formula; symmetry; case; measured; theory; remark; E_f [eV/atom]
LaTiAl₂O₆; P4/mmm, tetragonal; -; -; SevenNet-0 (machine-learned potential); -; -2.8
Li2Ba2PBi; P-6m2; -; -; DFT-PBEsol; -; -0.9
CoRu₅; Amm2, orthorhombic; -; -; PET-OMat-S (machine-learned potential); -; 0.1
TaAsSe; P4/nmm; -; -; RPA@r2SCAN; -; -0.3
NbCo₂Sb; Fm3̄m, cubic; -; -; DFT-PBEsol; -; -0.1
MnIr2Ge; Fm-3m; -; -; RPA@PBEsol; doubtful: it includes the strain energy of another functional's geometry; -0.3
Nb₅W₄Cr; P4/mmm, tetragonal; -; -; SevenNet-l3i5 (machine-learned potential); -; -0.1
Cs₂InCl₅; P4/mmm, tetragonal; -; -; DFT (LDA); -; -1.9
C₅H₄N₂O₃Te₂; P1̄, triclinic; -; -; r2SCAN+D3(BJ)-ATM; -; -0.3
Cs₂K₂HfS₄; C222, orthorhombic; -; -; DFT-HSE06; -; -1.4
Y4Cu2ZnGa; R-3m; -; -; r2SCAN+rVV10; -; -0.4
MnNiAl₂; P4/mmm, tetragonal; -; -; DFT-r2SCAN; -; -0.5
C₁₂H₁₀S₂; P2₁/c, monoclinic; -; -; r2SCAN+D3(BJ); -; 0.1
Mg₃TaAu₄; P4/mmm, tetragonal; -; -; MACE-MPA-0 (machine-learned potential); -; -0.4
Ag2CuAu9; C2/m; -; -; DFT-HSE06; doubtful: it includes the strain energy of another functional's geometry; 0.0
TaNb2MoAs4; Pmm2; -; -; DFT (LDA); doubtful: it includes the strain energy of another functional's geometry; -0.6
VCrB₂; Cm, monoclinic; -; -; DFT-r2SCAN; -; -0.6
Ba₄Sr₃MgSi₄; Pm, monoclinic; -; -; PET-OMat-S (machine-learned potential); -; -0.3
quartz (silica); P3₂21, trigonal; -; formation enthalpy = -910.94 kJ/mol (alpha, 298 K); DFT-PBEsol; -; -2.8
Cu2CdSiTe4; Aem2; -; -; DFT-PBEsol; -; -0.1
monoclinic NiCo₂Se₄; C2/m, monoclinic; -; -; BEEF-vdW; -; -0.2
Ni₂AuCuIn₈; P422, tetragonal; -; -; vdW-DF2; -; 0.0
ZrCrIr₆; P4/mmm, tetragonal; -; -; DFT-PBEsol; -; -0.4
MgSc₂HfN₄; P2/m, monoclinic; -; -; DFT (LDA); doubtful: it includes the strain energy of another functional's geometry; -2.0
YScAl₂N₄; I4̄m2, tetragonal; -; -; DFT-r2SCAN; -; -1.5
Pt₂SeO; P4/mmm, tetragonal; -; -; DFT-r2SCAN; -; 0.3
Ni3Ag2Cu2; C2/m; -; -; SOGGA; doubtful: it includes the strain energy of another functional's geometry; 0.1
CuGa₃As₂Se₂; P4̄m2, tetragonal; -; -; DFT-PBEsol; -; -0.4
Zr7Ni6; R-3m; -; -; DFT-PBEsol; -; -0.4
rock-salt indium nitride; Fm3̄m, cubic; -; InN (P63mc): formation enthalpy = -17 kJ/mol; DFT (LDA); doubtful: it includes the strain energy of another functional's geometry; 0.0
neodymium cuprate; I4/mmm, tetragonal; -; -; MACE-MPA-0 (machine-learned potential); -; -2.7
W₂Rh₂CoAl₅; P1, triclinic; P1-ordered; -; r2SCAN+rVV10; doubtful: it includes the strain energy of another functional's geometry; -0.5